Task: estimate the SevenNet-l3i5 (machine-learned potential) result for KCaZrBiO6 in #216.
Answer: average volume per atom 14.8 Å³/atom

Q: What does MACE-MPA-0 (machine-learned potential) give for Co6Al2C in #123?
A: The average volume per atom is 10.7 Å³/atom.